Simulation summary

P (P2/m, no. 10), uniaxial strain ∥ [010]: +1%, transverse dimensions constant / rVV10 / total energy per atom referenced to zero strain: 1.111 meV atom⁻¹ / uniaxial stress σ (positive in tension): 1.722 GPa
Hg3Cd2STe4 (Cm, no. 8), uniaxial strain ∥ [010]: -2.4%, transverse dimensions constant / N12 / total energy per atom referenced to zero strain: 4.331 meV atom⁻¹ / uniaxial stress σ (positive in tension): -1.598 GPa
hawleyite (CdS), [111] axis strained uniaxially by -1.5% / PET-OMAD-S (machine-learned potential) / total energy per atom referenced to zero strain: 1.085 meV atom⁻¹ / uniaxial stress σ (positive in tension): -0.937 GPa
Ga3InN4 (P-43m, no. 215), [110] axis strained uniaxially by -1% / DFT (r2SCAN) / total energy per atom referenced to zero strain: 1.029 meV atom⁻¹ / uniaxial stress σ (positive in tension): -2.495 GPa
Zn2HgCdMg2Te6 (P2, no. 3), +2.4% equibiaxial strain in (001), other strain components zero / PET-OMat-S (machine-learned potential) / total energy per atom referenced to zero strain: 10.16 meV atom⁻¹ / average in-plane stress (σxx + σyy)/2 (tensile > 0): 2.142 GPa
In2SeS (Cm, no. 8), [010] axis strained uniaxially by +1% / r2SCAN+D3(BJ) / total energy per atom referenced to zero strain: 0.433 meV atom⁻¹ / uniaxial stress σ (positive in tension): 0.552 GPa
half-Heusler BiCoZr, [110] axis strained uniaxially by -2% / DFT (r2SCAN) / total energy per atom referenced to zero strain: 4.090 meV atom⁻¹ / uniaxial stress σ (positive in tension): -3.330 GPa
PtSn2S3Se3 (P3m1, no. 156), uniaxial strain ∥ [0001]: +2.4%, transverse dimensions constant / rVV10 / total energy per atom referenced to zero strain: 1.193 meV atom⁻¹ / uniaxial stress σ (positive in tension): 0.667 GPa
K4RbCsTe2H2 (I4/mmm, no. 139), [110] axis strained uniaxially by -3% / AM05 / total energy per atom referenced to zero strain: 2.705 meV atom⁻¹ / uniaxial stress σ (positive in tension): -0.895 GPa
alpha-Sn (Fd-3m, no. 227), (001) in-plane biaxial strain of -1.2% / MACE-MPA-0 (machine-learned potential) / total energy per atom referenced to zero strain: 1.373 meV atom⁻¹ / average in-plane stress (σxx + σyy)/2 (tensile > 0): -0.516 GPa
Ca4Si2Se7S (Pm, no. 6), +1.6% equibiaxial strain in (100), other strain components zero / PET-OMAD-S+D3(BJ) (machine-learned potential) / total energy per atom referenced to zero strain: 3.470 meV atom⁻¹ / average in-plane stress (σxx + σyy)/2 (tensile > 0): 1.426 GPa
Na2TiTeO6 (R3), -0.8% biaxial strain in the (0001) plane / DFT (r2SCAN) / total energy per atom referenced to zero strain: 1.507 meV atom⁻¹ / average in-plane stress (σxx + σyy)/2 (tensile > 0): -2.461 GPa
zincblende InP (F-43m, no. 216), [110] axis strained uniaxially by +1.6% / Vashishta (force field) / total energy per atom referenced to zero strain: 1.644 meV atom⁻¹ / uniaxial stress σ (positive in tension): 1.296 GPa
Al2NP (Pmn21, no. 31), (001) in-plane biaxial strain of +2% / PET-MAD-S 1.6 (machine-learned potential) / total energy per atom referenced to zero strain: 10.24 meV atom⁻¹ / average in-plane stress (σxx + σyy)/2 (tensile > 0): 5.428 GPa
AlInP2 (P-4m2, no. 115), (001) in-plane biaxial strain of +2% / DFT (PBEsol) / total energy per atom referenced to zero strain: 5.691 meV atom⁻¹ / average in-plane stress (σxx + σyy)/2 (tensile > 0): 1.984 GPa
SrBa3C8 (C2, no. 5), +3.6% [100]/[010] shear strain / DFT (PBEsol) / total energy per atom referenced to zero strain: 2.327 meV atom⁻¹ / tangential stress: 0.954 GPa
Hf2CN4 (P-3m1, no. 164), [0001] axis strained uniaxially by -2% / DFT (r2SCAN) / total energy per atom referenced to zero strain: 4.561 meV atom⁻¹ / uniaxial stress σ (positive in tension): -5.766 GPa
PtHfSr2O6 (C2/m, no. 12), (001) in-plane biaxial strain of +1.5% / DFT (r2SCAN) / total energy per atom referenced to zero strain: 4.661 meV atom⁻¹ / average in-plane stress (σxx + σyy)/2 (tensile > 0): 3.817 GPa
MgSrBaB2S6 (Cm, no. 8), (100) in-plane biaxial strain of -1% / DFT (PBEsol) / total energy per atom referenced to zero strain: 1.531 meV atom⁻¹ / average in-plane stress (σxx + σyy)/2 (tensile > 0): -1.181 GPa
Zn2BeMgTe4 (R3m, no. 160), (10-10) in-plane biaxial strain of -2.4% / DFT (PBEsol) / total energy per atom referenced to zero strain: 9.096 meV atom⁻¹ / average in-plane stress (σxx + σyy)/2 (tensile > 0): -2.230 GPa
B2 RuV (Pm-3m, no. 221), (110) in-plane biaxial strain of +1.5% / SevenNet-l3i5 (machine-learned potential) / total energy per atom referenced to zero strain: 3.941 meV atom⁻¹ / average in-plane stress (σxx + σyy)/2 (tensile > 0): 3.030 GPa
NbBiBa2O6 (R-3, no. 148), (0001) in-plane biaxial strain of -1% / MS1 / total energy per atom referenced to zero strain: 2.429 meV atom⁻¹ / average in-plane stress (σxx + σyy)/2 (tensile > 0): -2.220 GPa
ZnMgO2 (P-4m2, no. 115), +2% equibiaxial strain in (001), other strain components zero / vdW-DF-C09 / total energy per atom referenced to zero strain: 7.787 meV atom⁻¹ / average in-plane stress (σxx + σyy)/2 (tensile > 0): 5.064 GPa
BSi2As (I-42d, no. 122), (001) in-plane biaxial strain of -0.75% / B3PW91 / total energy per atom referenced to zero strain: 1.438 meV atom⁻¹ / average in-plane stress (σxx + σyy)/2 (tensile > 0): -1.822 GPa